Computed values

[DFT (PBEsol)] TaNi2Si2 (I4/mmm) (remark: without LO-TO splitting): highest zone-center phonon frequency = 562 cm⁻¹
[DFT (PBEsol)] KNaTl2I4 (P2/m): formation energy = -1.12 eV per atom
[MACE-MPA-0 (machine-learned potential)] AgZnBiO4 (I-4) (remark: doubtful: it relaxed to a cell whose proportions differ from the given one's by over 8%): formation energy = -0.85 eV per atom
[r2SCAN meta-GGA] MgZn5Se6 (P3m1): lowest optical phonon at the zone centre (negative if imaginary) = 30.22 cm⁻¹, mean electronic relative permittivity = 5.973, long-wavelength refractive index (mean over directions) = 2.444